Simulation summary

Crystal & Symmetry & System & Theory & Formation energy per atom [eV/atom] & experiment \\
\hline
Y$_2$Nb$_3$Ge$_4$ & Pnma & - & r2SCAN meta-GGA & -0.82 & - \\
elpasolite Cs$_2$KAlF$_6$ & - & - & r2SCAN meta-GGA & -3.46 & - \\
potassium aluminate & R$\bar{3}$m & - & r2SCAN meta-GGA & -2.60 & KAlO2 (Pbca): formation enthalpy = -2.956 eV/atom (298 K) \\
MgSc$_8$(SH)$_6$Se$_2$S$_8$ & C2 & - & r2SCAN meta-GGA & -1.51 & - \\
Fe$_5$Pd$_7$ & C2/m & - & r2SCAN meta-GGA & -0.11 & - \\
La$_{47}$Ni$_{15}$ZnC & P1 & without spin polarization & r2SCAN meta-GGA & -0.15 & - \\
Ba2GdO3F & P4/nmm & - & r2SCAN meta-GGA & -3.40 & - \\
Sc$_7$HfV$_7$O$_{29}$(CO$_3$) & Cm & - & HSE06 hybrid DFT & -2.91 & - \\
BiSiAsO$_6$ & P312 & - & r2SCAN meta-GGA & -1.90 & - \\
Ag$_4$TeO$_5$ & C2/c & - & r2SCAN+rVV10 & -0.58 & - \\
Ba$_2$NbAs$_3$ & Pnma & without spin polarization & r2SCAN+rVV10 & -1.11 & - \\
LiSc4Al3 & P4/mmm & - & r2SCAN meta-GGA & -0.35 & - \\